## tetragonal BeCo2F4O in I41/amd, no. 141
a study of an altermagnet's splitting in HSE06 (with r2SCAN+U's k-mesh correction) results
mean altermagnetic splitting in HSE06: 0.052 eV

## orthorhombic F5FeMn in C2221, no. 20
a study of an altermagnet's splitting in HSE06 (with r2SCAN+U's k-mesh correction) results
mean altermagnetic splitting in HSE06: 0.082 eV

## PbCuFeS3 in Cc
a test of r2SCAN's magnetic order (no splitting calculated) results
mean altermagnetic splitting in HSE06: 0.000 eV

## V(PO4)(OH) in C2/c
a test of r2SCAN's magnetic order (no splitting calculated) results
mean altermagnetic splitting in HSE06: 0.000 eV